Computed values

Formula & System & Method & Remark & Solution energy (taking up bixbyite Lu2O3 and giving off monoclinic HfO2) [eV per Lu] \\
\hline
polar o-phase (Pca21) HfO2 (001) film with 6 layers of metal ions and vacuum on both sides & polar axis c, 1×2 cell, with 2 × (OH⁻ added on the positive face and H⁺ added on the negative face), doped with 2 Lu for Hf and 1 O vacancy per 52 Å² cell, dopants in the outermost cation layer at the polarization's positive face & PBEsol on r2SCAN+rVV10 geometries & not checked against measurements; includes a lasting rearrangement of the host & -0.051 \\